Computed values

## Ni5Ge in C2/m, (100) surface, 11.0 Å film
PBEsol results
vacuum work function: 4.62 eV

## AtCsMnO6 in No. 149, neutral O self-interstitial (O_i), calculated in a cell of 27 atoms
r²SCAN results
net magnetic moment of the simulation cell (spin only): 11 Bohr magnetons
maximum local spin moment: 2.727 Bohr magnetons

## PdRuSc2 in No. 123
rev-vdW-DF2 results
remark: doubtful: it includes the strain energy of another functional's geometry
formation energy from the elements: -0.82 eV/atom

## NbSeTe in No. 160
HSE06+D3(BJ) results
remark: doubtful: it includes the strain energy of another functional's geometry
formation energy from the elements: -0.72 eV/atom

## NbNi4P2(001) surface in No. 136, film thickness 7.0 Å
HSE06 results
density of states within about 0.2 eV of the Fermi energy: 0.402 states/eV per atom

## W2Ga2Al7, (010) film, about 12 Å thick (on the ordered crystal's own axes), with Cd for the outermost Ga
PBEsol results
vacuum work function: 3.60 eV

## α-Al2O3, Fe incorporated on the Al sublattice (Fe_Al), 1 of 16 replaced
TASK results
remark: doubtful
calculated widest gap in the density of states around EF: 3.658 eV
observed: undoped Al2O3 (corundum, R-3c): band gap 9.1 eV (300 K, normal-incidence specular reflectance)

## CsRbNa2S2 in P4mm
HSE12 results
calculated widest gap in the density of states around EF: 3.680 eV
calculated electronic gap between occupied and empty levels: 3.680 eV